Computed values

1. monolayer of WS2, one impact of a neutral 25 eV Ar atom, incident along the normal, aimed at a point 0.1 Å from the middle of the widest gap between the top atoms, on a line that passes 1.73 Å from S at the top and 1.87 Å from S at the top, slab at 0 K, depths below the host's highest atom, negative above it: r2SCAN molecular dynamics (remark: one trajectory, not a mean) distance from the projectile to its nearest atom (at 1.2 fs) 3.70 Å, distance from the projectile to its nearest atom (at 7.1 fs) 3.14 Å, distance from the projectile to its nearest atom (at 13.1 fs) 2.63 Å, distance from the projectile to its nearest atom (at 19.3 fs) 2.22 Å, distance from the projectile to its nearest atom (at 26.5 fs) 2.01 Å, distance from the projectile to its nearest atom (at 39.7 fs) 2.22 Å
2. fluorinated (-111) surface of monoclinic HfO2 with 18.3 fluorine atoms per square nanometer, one impact of a neutral 25 eV Ar atom, at 75° polar incidence onto a 0 K slab, trajectory passing 0.66 Å from F 1.8 Å over the top and 1.29 Å from F 1.0 Å over the top, depths measured from the host's highest atom, positive downward, negative above: r2SCAN molecular dynamics (remark: one trajectory, not a mean) distance from the projectile to its nearest atom (at 1.2 fs) 3.25 Å, distance from the projectile to its nearest atom (at 7.1 fs) 2.86 Å, distance from the projectile to its nearest atom (at 13 fs) 2.58 Å, distance from the projectile to its nearest atom (at 18.9 fs) 2.47 Å, distance from the projectile to its nearest atom (at 24.9 fs) 2.53 Å, distance from the projectile to its nearest atom (at 30.8 fs) 2.76 Å
3. bare TiN(100), one impact of a neutral 50 eV Ar atom, incident at 75° from the normal, on a line that passes 1.63 Å from N at the top and 1.45 Å from Ti 0.2 Å below the top, slab at 0 K, depths below the host's highest atom, negative above it: r2SCAN molecular dynamics (remark: one trajectory, not a mean) distance from the projectile to its nearest atom (at 152 fs) 4.42 Å
4. Si0.5Ge0.5(100)-(2×1), with one Cl on each dimer atom, one impact of a neutral 25 eV Ar atom, incident along the normal, aimed at a point 0.1 Å from the highest Si atom, on a line that passes 0.64 Å from Cl 1.9 Å above the top and 0.10 Å from Si at the top, slab at 0 K, depths below the host's highest atom, negative above it: r2SCAN molecular dynamics (remark: one trajectory, not a mean) distance from the projectile to its nearest atom (at 1.2 fs) 3.68 Å, distance from the projectile to its nearest atom (at 7.1 fs) 3.04 Å, distance from the projectile to its nearest atom (at 13 fs) 2.42 Å, distance from the projectile to its nearest atom (at 19.3 fs) 1.86 Å, distance from the projectile to its nearest atom (at 25.6 fs) 1.67 Å, distance from the projectile to its nearest atom (at 29.6 fs) 1.84 Å
5. rearranged NH2/NH-functionalized a-Si3N4 surface, one impact of a neutral 25 eV He atom, normally incident, aim offset 0.1 Å from the highest Si atom, line passing H (0.7 Å above the top) at 0.60 Å and N (at the top) at 0.66 Å, slab 0 K, depth origin at the host's highest atom, increasing downward, negative above: r2SCAN molecular dynamics (remark: one trajectory, not a mean; a learned potential made the glass) distance from the projectile to its nearest atom (at 10.8 fs) 1.30 Å, distance from the projectile to its nearest atom (at 13.3 fs) 1.81 Å, distance from the projectile to its nearest atom (at 23.3 fs) 1.94 Å, distance from the projectile to its nearest atom (at 32.9 fs) 1.94 Å, distance from the projectile to its nearest atom (at 44.9 fs) 2.39 Å, distance from the projectile to its nearest atom (at 54.5 fs) 3.23 Å
6. amorphous SiO2 with 2.1 OSiMe3 and 2.1 OH groups per nm², one impact of a neutral 50 eV Ar atom, normal incidence, aimed 0.1 Å from the highest Si atom, on a line passing 1.55 Å from H 1.8 Å above the top and 1.67 Å from H 1.9 Å above the top, slab at 0 K, depth measured below the host's highest atom, negative above it: r2SCAN molecular dynamics (remark: one trajectory, not a mean; a learned potential made the glass) distance from the projectile to its nearest atom (at 24.6 fs) 1.41 Å, distance from the projectile to its nearest atom (at 51.1 fs) 2.97 Å, distance from the projectile to its nearest atom (at 74.4 fs) 3.27 Å
7. free sheet of graphene, one impact of a neutral 25 eV F atom, incident along the normal, aimed at a point 0.1 Å from the highest C atom, on a line that passes 0.10 Å from C at the top and 1.36 Å from C at the top, slab at 0 K, depths below the host's highest atom, negative above it: r2SCAN molecular dynamics (remark: one trajectory, not a mean) distance from the projectile to its nearest atom (at 63.1 fs) 3.15 Å
8. clean Si(100)-p(2×2) with buckled dimers, one impact of a neutral 25 eV Kr atom, projectile launched perpendicular to the surface, aimed to miss top-layer silicon by 1.79 Å and silicon 1.4 Å deep by 0.84 Å, 0 K substrate, depths taken from the highest host atom, negative above it: r2SCAN molecular dynamics (remark: one trajectory, not a mean) distance from the projectile to its nearest atom (at 50.7 fs) 2.00 Å, distance from the projectile to its nearest atom (at 57.9 fs) 2.05 Å, distance from the projectile to its nearest atom (at 125.9 fs) 2.57 Å, distance from the projectile to its nearest atom (at 251.9 fs) 3.03 Å, distance from the projectile to its nearest atom (at 347.9 fs) 3.24 Å, distance from the projectile to its nearest atom (at 419.9 fs) 4.24 Å
9. W(110) surface, bare before 14.2 O per nm² were added, one impact of a neutral 15 eV Ar atom, incident along the normal, aimed at a point 0.1 Å from the middle of the widest gap between the top atoms, on a line that passes 1.47 Å from O 1.2 Å above the top and 1.59 Å from O 1.2 Å above the top, slab at 0 K, depths below the host's highest atom, negative above it: r2SCAN molecular dynamics (remark: one trajectory, not a mean) distance from the projectile to its nearest atom (at 64.3 fs) 2.21 Å, distance from the projectile to its nearest atom (at 77 fs) 2.64 Å, distance from the projectile to its nearest atom (at 88.8 fs) 3.12 Å, distance from the projectile to its nearest atom (at 100.6 fs) 3.43 Å, distance from the projectile to its nearest atom (at 112.3 fs) 3.76 Å
10. 1L-WSe2, one impact of a neutral 35 eV Ar atom, normal impact, line of incidence missing the top Se by 0.51 Å and the W 1.7 Å below the top by 1.48 Å, substrate at 0 K, z measured downward from the highest host atom, z < 0 above: r2SCAN molecular dynamics (remark: one trajectory, not a mean) distance from the projectile to its nearest atom (at 1 fs) 3.85 Å, distance from the projectile to its nearest atom (at 6 fs) 3.21 Å, distance from the projectile to its nearest atom (at 11 fs) 2.57 Å, distance from the projectile to its nearest atom (at 16.2 fs) 1.96 Å, distance from the projectile to its nearest atom (at 23.9 fs) 1.50 Å, distance from the projectile to its nearest atom (at 34.7 fs) 2.42 Å
11. clean Ru(0001), one impact of a neutral 75 eV Ar atom, normal impact on a slab at 0 K, aimed 0.1 Å away from the topmost Ru, with a top Ru atom 0.10 Å off the incident axis and another Ru, 2.0 Å deep, 1.48 Å off it, signed depth from the topmost host atom, negative outward: r2SCAN molecular dynamics (remark: one trajectory, not a mean) distance from the projectile to its nearest atom (at 22.7 fs) 1.79 Å, distance from the projectile to its nearest atom (at 29.4 fs) 2.97 Å, distance from the projectile to its nearest atom (at 36.4 fs) 3.29 Å, distance from the projectile to its nearest atom (at 43.3 fs) 3.70 Å, distance from the projectile to its nearest atom (at 50.2 fs) 4.16 Å
12. GaN(0001) with an Cl to top-Ga ratio of 3:4, one impact of a neutral 25 eV Ar atom, normal incidence, aimed 0.1 Å from the highest Ga atom, on a line passing 1.78 Å from Cl 1.8 Å above the top and 1.85 Å from Cl 1.8 Å above the top, slab at 0 K, depth measured below the host's highest atom, negative above it: r2SCAN molecular dynamics (remark: one trajectory, not a mean) distance from the projectile to its nearest atom (at 1.2 fs) 3.68 Å, distance from the projectile to its nearest atom (at 7.1 fs) 3.13 Å, distance from the projectile to its nearest atom (at 13 fs) 2.63 Å, distance from the projectile to its nearest atom (at 19.2 fs) 2.22 Å, distance from the projectile to its nearest atom (at 26.1 fs) 2.05 Å, distance from the projectile to its nearest atom (at 34.1 fs) 1.87 Å